Simulation summary

At the r²SCAN+rVV10 level, ScMg3TiSb4 (P3m1) shows a volume of 24.6 Å³/atom.